We ran SevenNet-0 (machine-learned potential) on Ni2 W1 (Immm, orthorhombic) (+2% (001) biaxial strain) (remark: without LO-TO splitting) and found that its highest Γ-point phonon frequency is 230 cm⁻¹.